Computed values

clean Ru(0001), reaction [C2H5O]* + Ru(dmbd)(CO)3 → [C2H5O]Ru(dmbd)(CO)2* + CO (Ru(dmbd)(CO)3 = tricarbonyl(2,3-dimethylbutadiene)ruthenium) at a full inhibitor layer of ethanol (bound by EtOH → C2H5O* + ½ H2; 5.7 per nm²), at a gas pressure of 10 Pa, in a 1.57 nm² simulation cell by transition-state theory on optB88-vdW//r2SCAN+rVV10 (remark: not checked against measurements; a spectator ligand has slipped on or left its metal; an unconfirmed saddle; other bonds change too; the separated products may be too high; with estimated vibrations) → log10 of the net rate per site in s⁻¹ at 150 °C, for this reaction in the absence of competing ones -24.4, log10 of the net rate per site in s⁻¹ at 250 °C, for this reaction in the absence of competing ones -20.3, log10 of the net rate per site in s⁻¹ at 350 °C, for this reaction in the absence of competing ones -17.5
amorphous SiO2 with 4.1 OH per nm², reaction O-H* + MoO2Cl2 → O-MoO2Cl* + HCl at a full inhibitor layer of methanesulfonic acid (bound by MeSO3H + OH* → CH3SO3* + H2O; 3.4 per nm²), less one molecule per cell,, 1.45 nm² cell, gas at 10 Pa by transition-state theory on optB88-vdW//r2SCAN+rVV10 (remark: not checked against measurements; one patch of a glass that a learned potential made; the slab has a lower form; with estimated vibrations) → log10 of the net rate per site in s⁻¹ at 250 °C, for this reaction in the absence of competing ones -3.0, log10 of the net rate per site in s⁻¹ at 400 °C, for this reaction in the absence of competing ones -2.6, log10 of the net rate per site in s⁻¹ at 550 °C, for this reaction in the absence of competing ones -2.2
a-Ta2O5 (4.7 OH nm⁻²) with adsorbed Mo(CO)5 formed from Mo(CO)6 by release of CO, reaction Mo(CO)5* + H2 → Mo(CO)5(H2) (which leaves the surface), at a gas pressure of 10 Pa, in a 1.27 nm² simulation cell by transition-state theory on ωB97M-V//r2SCAN+rVV10 (remark: not checked against measurements; one patch of a glass that a learned potential made; the slab has a lower form) → log10 of the net rate per site in s⁻¹ at 150 °C, for this reaction in the absence of competing ones -2.2, log10 of the net rate per site in s⁻¹ at 250 °C, for this reaction in the absence of competing ones -0.8, log10 of the net rate per site in s⁻¹ at 350 °C, for this reaction in the absence of competing ones 0.2, log10 of the net rate per site in s⁻¹ at 450 °C, for this reaction in the absence of competing ones 0.9
clean W(110), reaction [CH2O]* + Mo(NtBu)2(NMe2)2 → NMe2* + [CH2O]Mo(NtBu)2(NMe2)* (Mo(NtBu)2(NMe2)2 = bis(tert-butylimido)bis(dimethylamido)molybdenum) at a full inhibitor layer of trimethoxy(propyl)silane (bound by Si(nPr)(OMe)3 → SiC5H13O2* + CH2O* + ½ H2; 2.0 per nm²), less one molecule per cell,, at a gas pressure of 10 Pa, in a 1.48 nm² simulation cell by transition-state theory on r2SCAN+rVV10 (remark: not checked against measurements; an unconfirmed saddle; the product can fall back, so it assumes a further step that takes 1 s; the reference layer relaxed to a lower form; with estimated vibrations) → log10 of the net rate per site in s⁻¹ at 150 °C, for this reaction in the absence of competing ones -3.5, log10 of the net rate per site in s⁻¹ at 250 °C, for this reaction in the absence of competing ones -2.6, log10 of the net rate per site in s⁻¹ at 350 °C, for this reaction in the absence of competing ones -5.0